{"compound": "Ba₃EuTe₄", "space_group": "Pm3̄m", "method": "PBE", "volumetric mass density [g cm⁻³]": 5.29, "E_coh per atom [eV per atom]": 3.91}
{"compound": "LiAuI₂", "space_group": "P4₂22", "method": "r2SCAN+rVV10", "volumetric mass density [g cm⁻³]": 5.77, "E_coh per atom [eV per atom]": 2.73}
{"compound": "YZnPb", "space_group": "P6₃mc", "method": "r2SCAN", "volumetric mass density [g cm⁻³]": 8.50, "E_coh per atom [eV per atom]": 3.22, "DOS(EF) [per eV per atom]": 0.524}
{"compound": "ScRhF₆", "space_group": "R3̄", "method": "r2SCAN", "volumetric mass density [g cm⁻³]": 4.12, "E_compound − E_competing phases [meV per atom]": 22, "E_coh per atom [eV per atom]": 4.85}
{"compound": "niobium pentabromide", "space_group": "C2/m", "method": "r2SCAN+rVV10", "volumetric mass density [g cm⁻³]": 4.45, "E_compound − E_competing phases [meV per atom]": -105, "E_coh per atom [eV per atom]": 3.37, "experiment": "NbBr5 (phase not stated): density = 4.36 g/cm³"}
{"compound": "Na8Pd9Pb3", "space_group": "R-3m", "method": "PBE", "volumetric mass density [g cm⁻³]": 6.85, "E_compound − E_competing phases [meV per atom]": 45, "E_coh per atom [eV per atom]": 2.69, "DOS(EF) [per eV per atom]": 0.40}
{"compound": "Ac₂CdO₂S₂", "space_group": "P4̄m2", "method": "r2SCAN", "volumetric mass density [g cm⁻³]": 7.05, "E_coh per atom [eV per atom]": 5.47}
{"compound": "Ca₂Ni₁₇", "space_group": "R3̄m", "method": "r2SCAN", "volumetric mass density [g cm⁻³]": 7.62, "E_compound − E_competing phases [meV per atom]": 14, "E_coh per atom [eV per atom]": 4.42, "DOS(EF) [per eV per atom]": 0.94}
{"compound": "RbMg(CO₃)F", "space_group": "P6̄2m", "method": "r2SCAN", "volumetric mass density [g cm⁻³]": 3.40, "E_compound − E_competing phases [meV per atom]": -12, "E_coh per atom [eV per atom]": 5.23}
{"compound": "CuRuO₂", "space_group": "R3̄m", "method": "r2SCAN", "volumetric mass density [g cm⁻³]": 7.27, "E_compound − E_competing phases [meV per atom]": 141, "E_coh per atom [eV per atom]": 4.72, "DOS(EF) [per eV per atom]": 0.32}
{"compound": "Pa3As4", "space_group": "I-43d", "method": "PBEsol", "volumetric mass density [g cm⁻³]": 10.90, "DOS(EF) [per eV per atom]": 1.65}
{"compound": "NiAlB", "space_group": "Pnma", "method": "PBE", "volumetric mass density [g cm⁻³]": 5.32, "E_compound − E_competing phases [meV per atom]": 177, "E_coh per atom [eV per atom]": 5.07, "DOS(EF) [per eV per atom]": 0.40}
{"compound": "Ni3Al3Si4", "space_group": "Im-3m", "method": "r2SCAN", "volumetric mass density [g cm⁻³]": 4.61, "E_compound − E_competing phases [meV per atom]": 134, "E_coh per atom [eV per atom]": 4.68, "DOS(EF) [per eV per atom]": 0.15}
{"compound": "Pd5ZnP", "space_group": "P4/mmm", "method": "r2SCAN", "volumetric mass density [g cm⁻³]": 10.13, "E_compound − E_competing phases [meV per atom]": -13, "E_coh per atom [eV per atom]": 4.13, "DOS(EF) [per eV per atom]": 0.30}
{"compound": "β-Ag2Te", "space_group": "P21/c", "method": "PBEsol", "volumetric mass density [g cm⁻³]": 8.71, "DOS(EF) [per eV per atom]": 0.05, "experiment": "density = 8.5 g/cm³ (hessite)"}
{"compound": "RbAuTe", "space_group": "P6₃/mmc", "method": "r2SCAN", "volumetric mass density [g cm⁻³]": 6.71, "E_coh per atom [eV per atom]": 2.92, "DOS(EF) [per eV per atom]": 0.02}